Calculated properties

According to PBE0@PBE, ordered Na0.5Li0.5S (No. 194) (+0.8% [1-100] uniaxial strain) has a theoretical minimum vertical band gap of 2.707 eV.